- reaction Ni(Me-amd)2* → Ni(Me-amd)* + Me-amd* on Ni/Si-terminated NiSi(111) precovered with 5.2 Cl per nm², 1.54 nm² cell, Me-amd: N,N'-dimethylacetamidinate: harmonic transition-state theory on rev-vdW-DF2 (remark: this method missed its lab check on clean surfaces' barriers; the saddle has no imaginary mode on a rigid slab; the surface itself rearranges; the layer rearranges into a higher form than its reference, and a lower one may exist; the search may have missed a lower arrangement of the layer; may be too fast, as any rise to the separated fragments isn't counted) log10 of the unblocked reaction probability per gas-surface encounter at 300 °C (no blocking by the layer) 0.0